Simulation summary

Compound, Method, Remark, Result
BaZnF₄(010) [Cmc2₁] with a TiC(100) [Fm-3m] overlayer, r2SCAN+rVV10 with HSE06 band edges, this method failed a lab check: a barrier's change between two metals on one substrate, n-type Schottky barrier 1.78 eV; p-type Schottky barrier 5.39 eV
Al₀.₆₂₅In₀.₃₇₅P/Ga₀.₉₃₇₅In₀.₀₆₂₅As heterojunction (substrate: GaAs₀.₃₇₅P₀.₆₂₅(001)), HSE06 + SOC, -, conduction band step from the first layer to the second layer 0.115 eV; valence band step from the second layer to the first layer -0.911 eV; calculated Eg(first layer) 2.083 eV; calculated Eg(second layer) 1.286 eV
CaSi on β-Ga₂O₃(001), DFT-r2SCAN, -, interface energy per unit area -3.12 J/m2
monolayer PtSe₂ on a Co(0001) electrode, r2SCAN+rVV10, -, rigid work of separation 1.504 J/m2; interfacial separation d_int 2.223 angstrom; work function Φ of the contact 5.104 eV; vacuum-level shift ΔE_vac upon sheet adsorption -0.113 eV